Q: What does DFT-PBEsol give for InAl4P5 (R3m) (remark: without LO-TO splitting)?
A: The highest optical phonon frequency at Γ is 465 cm^-1.

Q: What does DFT-r2SCAN give for tetragonal BaSrLa₄Zn₂O₁₀ (I422)?
A: The cell parameter a is 6.871 Å, the lattice parameter c is 11.50 Å, the volumetric mass density is 6.552 g/cm^3 and the mean nearest-neighbour distance is 2.201 Å.

Q: What does HSE06+D3 give for t-elemental selenium (+1.5% axial strain in the [11̄00] direction)?
A: The calculated Eg is 2.14 eV.
When unstrained Se (hexagonal (grey, metallic), P3121) is measured, the band gap is 1.79 eV (300 K).

Task: estimate the HSE06+D3(BJ) result for monoclinic PtSnS₄ (C2/m).
Answer: calculated Eg 1.79 eV

Task: estimate the DFT-PBEsol result for tetragonal La₂NiP₂ (I4/mmm) ((100) in-plane biaxial strain of +1.5%).
Answer: cell volume per atom 24.2 Å3/atom

Q: What does DFT (LDA) give for trigonal GaSnSb (P3̄m1) (+3% strain along the [11̄00] axis, no transverse cell relaxation)?
A: The DOS near EF (about ±0.2 eV) is 0.038 states/eV per atom, the strain energy is 7.167 meV per atom and the σ_uniaxial (tensile > 0) is 2.478 GPa.

Task: estimate the DFT (LDA) result for monoclinic Cd₂HgSeTe₂ (Cm) ([001], [010] shear strain component = +1.12%).
Answer: strain energy 0.250 meV per atom and σ_shear 0.233 GPa

Task: estimate the r2SCAN+D3(BJ) result for CaCl2 (P-3m1).
Answer: lowest zone-center optical phonon frequency (negative if imaginary) 168.5 cm^-1, mean phonon thermal conductivity κph at a temperature of 300 K 4.789 W m⁻¹ K⁻¹, basal-plane (⊥ c) lattice thermal conductivity at T = 300 K 6.575 W m⁻¹ K⁻¹ and mean phonon thermal conductivity κph at 300 K, excluding phonon-isotope scattering 4.868 W m⁻¹ K⁻¹
As measured, CaCl2 (Pnnm) has a thermal conductivity of 0.04 W/(cm K).

Task: estimate the SCAN result for rhombohedral SrMgSe₂ (R3̄m) ((0001) in-plane biaxial strain of +1.5%).
Answer: calculated minimum direct band gap 2.826 eV

Task: estimate the PET-MAD-S 1.6 (machine-learned potential) result for tetragonal Pt₅InGa (P4/mmm).
Answer: c44 73.93 GPa, Poisson's ratio νH in the Hill approximation 0.344, longitudinal sound velocity vl (polycrystalline) 3.931 km s⁻¹, polycrystalline transverse sound velocity 1.917 km s⁻¹ and ΘD (elastic) 252.4 K

Q: What does DFT-PBEsol give for BePbSn2Te4 (P2/m)?
A: The calculated Eg is 0.00 eV.

Task: estimate the DFT (LDA) result for tetragonal CaYNO (P4/mmm) (remark: doubtful: it includes the strain energy of another functional's geometry).
Answer: E_form -2.64 eV/atom

Q: What does GAM give for Re2As3P5 (P1)?
A: The cell volume per atom is 16.9 Å3/atom.

Q: What does LAK give for monoclinic FePTe (P2₁/c)?
A: The cell volume per atom is 17.4 Å3/atom.

Task: estimate the DFT-PBEsol result for orthorhombic ScMgLa₂ (Pmm2) (remark: without LO-TO splitting).
Answer: highest optical phonon frequency at Γ 206 cm^-1

Q: What does BEEF-vdW give for tetragonal Zr₃TiAg₂Cu₂ (I4mm)?
A: The cell volume per atom is 18.5 Å3/atom.

Q: What does PET-OMat-S (machine-learned potential) give for tetragonal NbAu (P4/mmm)?
A: The bulk modulus B is 174 GPa.

Q: What does DFT-HSE06 give for M-type LuTaO4 (C2/c) (-2.4% biaxial strain in the (001) plane, other dimensions held)?
A: The calculated Eg is 5.66 eV.

Q: What does DFT-PBEsol give for orthorhombic ZrNb₅ (Cmmm) (at a pressure of 7.5 GPa) (remark: without LO-TO splitting)?
A: The highest optical phonon frequency at Γ is 225 cm^-1.

Task: estimate the DFT-r2SCAN result for orthorhombic Mg₃HfTi₂Ir₃Ga₃ (Imm2) (remark: doubtful).
Answer: me* 2.28 m0

Q: What does HLE16 give for cubic Fr₂TlInCl₆ (Fm3̄m)?
A: The me* is 0.54 m0.

Q: What does PET-OMat-S (machine-learned potential) give for Mg2ZnBN3 (P63/mmc)?
A: The bulk modulus B is 109 GPa.

Q: What does DFT (LDA) give for Na3TeF (Pm-3m) (-0.8% biaxial strain in the (001) plane)?
A: The cell volume per atom is 18.8 Å3/atom.

Task: estimate the DFT (LDA) result for orthorhombic NaAgTe (Cmme) (remark: without LO-TO splitting).
Answer: highest optical phonon frequency at Γ 211 cm^-1